crystal, symmetry, system, theory, remark, result
KAg3ZrSe4, P-43m, "S substituting for Se (S_Se), 1 in 16", PET-OMAD-S (machine-learned potential), -, substitution energy E_sub -0.27 eV
Hf2ZrCoCu2Al3(110), Amm2, 5.6 Å film, r2SCAN+rVV10, doubtful: it includes the strain energy of another functional's geometry, surface energy per unit area 2.58 J m⁻²
RuCo2, Immm, -, HSE06 hybrid DFT, -, calculated bandgap energy 0.00 eV
ScHf2Zn3, P4/mmm, -, HSE06 hybrid DFT, -, calculated bandgap energy 0.00 eV
ScTiAl6, P4/mmm, "neutral Ti vacancy defect (v_Ti), 64-atom cell", r2SCAN+D3(BJ)-ATM, -, density of states within about 0.4 eV of the Fermi energy 0.353 states/eV per atom
Sc2Cu2Sn, P4/mbm, -, N12, -, volume per atom 17.5 Å^3/atom
lithium tantalate, P-1, "N substituting for O (N_O) (site 2 of 3), 1 in 18", DFT (PBEsol), -, M_tot per cell 1 μB; largest local magnetic moment (spin contribution) 0.592 μB
YNi2CuGa4(11-20), R-3m, 8.1 Å film, r2SCAN meta-GGA, -, average nearest-neighbour interatomic distance 2.473 Å; slab thickness between the outermost nuclei 6.443 Å; shortest interatomic distance 2.340 Å
W3MoSe5Te3, P1, "neutral W vacancy defect (v_W) (next to 3 Se and 3 Te), 24-atom cell, from the pure elements", rVV10, doubtful: it relaxed to a cell whose proportions differ from the given one's by over 8%, E_form 2.62 eV
MgCN2, -, "(11-20) film, about 8 Å thick", DFT (PBEsol), -, unit cell dimension a 5.077 Å; cell parameter along the b axis 5.649 Å; average nearest-neighbour interatomic distance 1.448 Å; thickness between the outermost atoms 6.586 Å
Y2ScN3, P-3m1, "(11-20) surface, 8.4 Å film", SOGGA, -, electron affinity 2.62 eV
Sr8Cu7Pd, P-6m2, far pair, rev-vdW-DF2, -, density of states within about 0.4 eV of the Fermi energy 0.595 states/eV per atom